CaIn3Pd4 intermetallic (Im-3m, No. 229) / DFT (LDA) / electronic density of states near the Fermi level (within about 0.4 eV) 0.411 states/eV per atom / max. Γ phonon freq. (computed cell) 247.6 cm^-1
RbO2Cl (Cmcm, No. 63) / N12-SX / calculated band gap Eg 4.4 eV
ScN (P63/mmc), on the lattice of YN / hybrid DFT (HSE06) / calculated minimum direct band gap 2.409 eV; vs measured: unstrained ScN (rock-salt, Fm-3m): smallest direct gap 2.1 eV
FrScSe2 (francium scandium selenide) (R-3m, No. 166) / r2SCAN+D3(BJ)-ATM (remark: without LO-TO splitting) / top zone-centre optical mode 269 cm^-1
Sr6ZrO8 (Fm-3m), at 6 GPa / DFT-PBEsol / mean atomic volume 16 Å^3/atom
ordered Sn0.5Ge0.25Si0.25 (Pmm2, No. 25), +1.5% (001) biaxial strain / DFT (r2SCAN) / maximum first-shell bond length around tin 2.785 Å / strain perpendicular to the (001) plane -1.232 %
NaMoAl2F6 (sodium molybdenum aluminum fluoride) (Fm-3m, No. 225), with the lattice vectors of NaMoTl2F6 / optB86b-vdW / maximum local spin moment 2.571 μ_B
LiMoOsAl (F-43m) / hybrid DFT (HSE06) / mean atomic volume 14 Å^3/atom
SrSn3O4 (strontium tin oxide) (P-62c, No. 190) / DFT-PBEsol / calculated band gap Eg 1.5 eV
zinc-blende cadmium(II) telluride (F-43m, No. 216) / r2SCAN+D4 / calculated minimum direct band gap 1.207 eV; vs measured: band gap 1.5 eV (sphalerite, at Γ)
BaSrB2Se5 (P1) / hybrid DFT (HSE06) / calculated minimum direct band gap 2.961 eV
WAgGa intermetallic (P4/nmm, No. 129) / DFT (LDA) / formation energy 0.1 eV atom⁻¹